First-principles data

With r²SCAN on r²SCAN+rVV10 geometries, we obtain for a substrate-free Hf0.5Zr0.5O2 film 6 cation layers thick, cut parallel to the (101) plane of the tetragonal P42/nmc crystal (indexed on a 3.6 × 3.6 × 5.2 Å cell, Hf and Zr in alternate planes, bare, doped with 2 La for Hf and 1 O vacancy per 45 Å² cell, dopants in the outermost cation layer) (remark: not checked against measurements; the doped film is only metastable) a La dopant formation energy with hexagonal La2O3 as source and monoclinic HfO2 as sink of -1.107 eV per La and a change in vacuum-level offset upon doping (face nearer the dopants minus far face) of -0.44 eV. Calculations on a free-standing (001) slab of polar orthorhombic (Pca21) HfO2 with 6 cation layers (polar axis c, 1×2 cell, with 2 × (OH⁻ added on the positive face and H⁺ added on the negative face), doped with 1 La for Hf and 1 F for O per 52 Å² cell, dopants in the outermost cation layer at the polarization's negative face) with one-shot HSE06 on r²SCAN+rVV10 orbitals and geometries (remark: not checked against measurements) yield a solution energy (taking up hexagonal La2O3 and HF and giving off monoclinic HfO2 and H2O) of -2.773 eV per La.